Computed values

ordered SrMgSi0.5Ge0.5 (#26)
functional: DFT (PBEsol)
formation enthalpy: -0.5 eV atom⁻¹

MgRh3B (#38)
functional: SCAN
remark: doubtful: it includes the strain energy of another functional's geometry
formation enthalpy: -0.4 eV atom⁻¹

CaCu2In (#123)
functional: GAM
formation enthalpy: 0.0 eV atom⁻¹

Mn3PtN (#115)
functional: SevenNet-0 (machine-learned potential)
remark: doubtful
formation enthalpy: -0.3 eV atom⁻¹

Re2FeSn3 (#65)
functional: r2SCAN meta-GGA
remark: doubtful
formation enthalpy: 0.3 eV atom⁻¹

ordered NbGa0.5Al1.5 (#166)
functional: TM
formation enthalpy: -0.3 eV atom⁻¹

YNiAg (#63)
functional: PET-OMat-S (machine-learned potential)
formation enthalpy: -0.3 eV atom⁻¹

Ca2RuGa3 (#166)
functional: DFT-LDA
formation enthalpy: -0.5 eV atom⁻¹

K2SnTaO6 (#225)
functional: DFT-LDA
formation enthalpy: -2.4 eV atom⁻¹

Zr3Zn (#221)
functional: r2SCAN meta-GGA
formation enthalpy: -0.1 eV atom⁻¹

PbRhF6 (R-3)
functional: r2SCAN meta-GGA
formation enthalpy: -2.1 eV atom⁻¹

NbWTe4 (P2/m)
functional: DFT (PBEsol)
remark: doubtful: it includes the strain energy of another functional's geometry
formation enthalpy: -0.1 eV atom⁻¹

CaGa2Si2 (#194)
functional: MS0
remark: doubtful: it includes the strain energy of another functional's geometry
formation enthalpy: -0.1 eV atom⁻¹

ordered ScAl0.5Ga0.5 (#225)
functional: r2SCAN meta-GGA
formation enthalpy: -0.6 eV atom⁻¹

Mo2TiC3 (#139)
functional: PET-OMAD-S (machine-learned potential)
formation enthalpy: -0.3 eV atom⁻¹

CuGeSb (P213)
functional: BEEF-vdW
formation enthalpy: 0.2 eV atom⁻¹

Au5AgGa (#123)
functional: DFT (PBEsol)
formation enthalpy: -0.1 eV atom⁻¹

Ti3Se5Te (P3m1)
functional: rVV10
formation enthalpy: -1.0 eV atom⁻¹

KAgTe (#187)
functional: PET-OMAD-S (machine-learned potential)
formation enthalpy: -0.6 eV atom⁻¹

MgAlIn2 (#119)
functional: r2SCAN meta-GGA
formation enthalpy: 0.0 eV atom⁻¹

ordered Cs0.5Na0.5CdSb (#164)
functional: DFT (PBEsol)
formation enthalpy: -0.4 eV atom⁻¹

ZrMo2Si6 (C222)
functional: WC
formation enthalpy: -0.5 eV atom⁻¹

HfV3N4 (Pmm2)
functional: r2SCAN meta-GGA
formation enthalpy: -1.3 eV atom⁻¹

ZrCu2SiGe (#63)
functional: HSE06 hybrid DFT
formation enthalpy: -0.4 eV atom⁻¹